Calculated properties

- AgHg₂InS₄ [I4̄2m, tetragonal]: r²SCAN atomic volume 25.3 Å3/atom
- Ta6NiPt [Pm-3]: HSE atomic volume 16.7 Å3/atom
- AlB₆N₄P₃ [R3m, rhombohedral], (0001)-plane biaxial strain: -1.5%: GFN1-xTB (tight binding) atomic volume 9.1 Å3/atom
- Mg₂Cd₃S₅ [R3̄m, rhombohedral]: HSE atomic volume 19.2 Å3/atom
- MgSc2Pd3 [P4/mmm], at 10 GPa: GGA-PBEsol atomic volume 15.7 Å3/atom
- Rb₂VCl₃F [Immm, orthorhombic]: HSE (remark: not the ground state) atomic volume 25.7 Å3/atom
- BaMnWO₆ [P312, trigonal], +2% [112̄0] uniaxial strain: CHGNet 0.3.0 (machine-learned potential) atomic volume 15.2 Å3/atom
- Na3VS2Se2 [Fmm2]: r²SCAN atomic volume 23.4 Å3/atom
- TaNb₂C₃ [P6̄2c, hexagonal]: TM atomic volume 12.0 Å3/atom
- GeSi₅C₂ [P3m1, trigonal]: TM atomic volume 14.5 Å3/atom
- CdIn₂S₂Se₂ [C2, monoclinic]: r2SCAN+D3(BJ) atomic volume 27.1 Å3/atom
- TlTaF6 [R-3]: rev-vdW-DF2 atomic volume 26.2 Å3/atom